Computed values

According to HISS, V_O near the a-HfO2/a-SiO2 interface (0.3 Å into the a-HfO2 from interface 1) (remark: one site in one model; a metastable level in HSE06; the same calculation in HSE06 missed its lab check) has a (+1/0) charge transition level above the a-HfO2 VBM of 2.93 eV.
According to HSE06 hybrid DFT, an O vacancy near the interface of amorphous HfO2 on amorphous Al2O3 (5.2 Å into the amorphous HfO2 from interface 2, at a site bonded to 4 Hf) (remark: one site in one model; a lower structure may be missing; this method missed its lab check) has a (+2/0) charge transition level above the a-HfO2 VBM of 3.84 eV, a thermodynamic transition level (+2/0), energy below the conduction band minimum of amorphous HfO2 of 1.71 eV, a (+2/0) charge transition level above the a-Al2O3 VBM of 3.58 eV and a thermodynamic transition level (+2/0), energy below the conduction band minimum of amorphous Al2O3 of 1.86 eV.